DFT results

mono-H-terminated Si(111), one H per top-layer Si, etch step (*Si)2SiCl2 + Cl2(g) → (*Si)SiCl3 + *SiCl (Cl2 breaking the Si-Si back bond; once the site has reacted with 1 HCl), in-plane supercell area: 1.15 nm2
functional: RPBE//r²SCAN+rVV10
remark: not checked against measurements
adsorption energy E_ads prior to reaction, with negative values for exothermic adsorption: 0.17 eV
lowest reaction energy found among the sites, separated reactants to product: -1.18 eV